DFT results

Crystal, Space group, Case, Functional, Result
hexagonal VMo4B14, P-6m2, -, PBE, density 6.09 g/cm³; energy above competing phases 35 meV/atom; cohesive energy 6.58 eV/atom; states at Fermi level 0.29 per eV per atom
cubic ScMnCo4, F-43m, "double counting: fixed, kelvin: 600", PBEsol+DMFT at 600 K with a fixed double counting, "magnetic ions' share of the states at the poorer edge of the gap by DMFT, taken as 0 if there is no gap or a wide band sets it 0.0 %"